{"compound": "LaRh2InPb", "space_group": "I4mm", "method": "MACE-MPA-0 (machine-learned potential)", "K0 [GPa]": 79}
{"compound": "PbGe3", "space_group": "P-4m2, No. 115", "method": "LDA", "K0 [GPa]": 57}
{"compound": "alpha-NaFeO2-type SrHfN2", "method": "PET-OMat-S (machine-learned potential)", "K0 [GPa]": 151}
{"compound": "ordered YSc0.5In0.5N2", "space_group": "P2/m, No. 10", "method": "RPBE", "K0 [GPa]": 154}
{"compound": "ordered CuIn0.5Al0.5O2", "space_group": "Imm2, No. 44", "method": "SevenNet-0+D3(BJ) (machine-learned potential)", "K0 [GPa]": 148}
{"compound": "SeTiO4", "space_group": "Cmmm, No. 65", "method": "PET-MAD-S 1.6 (machine-learned potential)", "K0 [GPa]": 162}
{"compound": "CdCu3S3Se", "space_group": "Amm2, No. 38", "method": "PET-MAD-S 1.6 (machine-learned potential)", "K0 [GPa]": 74}
{"compound": "NaMgAs", "space_group": "P4/nmm, No. 129", "method": "PBEsol", "K0 [GPa]": 35}
{"compound": "Ag2Hg", "space_group": "P-6m2, No. 187", "method": "PET-OMAD-S (machine-learned potential)", "K0 [GPa]": 93}
{"compound": "GaAlNP", "space_group": "P3m1, No. 156", "method": "PET-OMAD-S (machine-learned potential)", "K0 [GPa]": 110}
{"compound": "Ti2N2O", "space_group": "Cmc2_1, No. 36", "method": "SevenNet-0 (machine-learned potential)", "K0 [GPa]": 43}
{"compound": "AuInSn", "space_group": "F-43m", "method": "PBEsol", "K0 [GPa]": 75}